DFT results

| crystal | symmetry | system | functional | result |
|---|---|---|---|---|
| cubic Cs2SeI6 | #225 | - | PET-MAD-S 1.6 (machine-learned potential) | V/N 43.6 Å³ per atom |
| trigonal Al2GaScO6 | #164 | cell parameters taken from ScInAl2O6 | PBEsol | lowest optical phonon frequency at Γ (imaginary shown as negative) 105.0 cm^-1; average high-frequency dielectric constant 4.104; isotropically averaged refractive index n(λ → ∞) 2.026; n_e − n_o -0.093 |